Computed values

According to RPBE//r2SCAN+rVV10, the reaction BCl3(g) → BCl2* + Cl* (dissociative adsorption; the two halves go to neighbouring atoms of two dimers in one row) at whichever two nearby dimer atoms give the lowest path (bare Si and bare Si) on clean Si(001)-(2×1) (2.36 nm² cell) (remark: not checked against measurements) has a pre-reaction adsorption energy, negative when bound of -0.32 eV and an E_rxn at the most stable site found (product vs. separated reactants) of -1.51 eV.

According to r2SCAN+rVV10, the reaction O-WF5* + H → O-WF4* + HF (ligand's removal by a hydrogen atom; following O-H* + WF6 → O-WF5* + HF; the grafted W is bonded to one O of the surface) on hydroxylated α-cristobalite SiO2(101) (single silanols, 4.9 OH/nm²) (1.63 nm² cell) (remark: not checked against measurements; no other adsorption site was searched) has a reactant E_ad (negative for exothermic adsorption) of -0.03 eV.